Simulation summary

Mg5PdAl (P4/mmm) by SG4 → lowest optical phonon at the zone centre (negative if imaginary) 123.5 cm⁻¹
tetragonal V-Cr compound V7Cr (I4/mmm, no. 139), +3% (001) biaxial strain by DFT-PBEsol → volume 13.0 Å³/atom
YCuZnAl2 (I4mm) by PET-MAD-S 1.6 (machine-learned potential) → shear modulus (Hill average) 48.46 GPa, Young's modulus (Hill average) 122.3 GPa, elastic constant C11 151.0 GPa, elastic constant C12 32.32 GPa, elastic constant C13 69.99 GPa, elastic constant C33 124.9 GPa
monoclinic ordered InSe0.25S0.75 (Pm, no. 6) by vdW-DF-C09 → volume 27.1 Å³/atom
rhombohedral BiFeO3, -3% (0001) biaxial strain by SCAN+rVV10 → magnetic moment 0.00 μB/atom [measured: BiFeO3 (perovskite): saturation moment per atom = 0.01 μB (in a saturating field, 5 K, weak ferromagnetism of canted antiferromagnet, epitaxial film, SQUID magnetometry)]
tetragonal LiNbO3 (lithium niobium oxide) (P4mm, no. 99) by SCAN → median energy of the optical transitions 6.471 eV
hexagonal HgGaSe (mercury gallium selenide) (P-6m2, no. 187) by DFT-HSE06 → theoretical smallest direct gap 0.931 eV
tetragonal ordered Ta0.25Nb1.75Pt (I4mm, no. 107) by optB88-vdW (remark: doubtful: it includes the strain energy of another functional's geometry) → energy of mixing from Nb2Pt and Ta2Pt in the P4/nmm structure 5.299 meV/atom
tetragonal Sc2InAlC (scandium indium aluminum carbide) (P4/mmm, no. 123) by DFT-PBEsol (remark: without LO-TO splitting) → highest zone-center phonon 745 cm-1
rocksalt YN (Fm-3m, no. 225), (001)-plane biaxial strain: +1.5%, cell clamped out of plane by DFT-HSE06 → mean distance to the nearest neighbour 2.441 Å, shortest distance from Y to its first shell of neighbours 2.441 Å, longest distance from Y to its first shell of neighbours 2.477 Å
hexagonal Cr-Al compound CrAl5 (P6_322, no. 182), cell parameters taken from MoAl5 by DFT-r2SCAN → mean distance to the nearest neighbour 2.733 Å, mean distance from the Cr site to its 12 nearest neighbours 2.770 Å
cubic TiNH (F-43m, no. 216) by DFT-PBEsol → volume 8.3 Å³/atom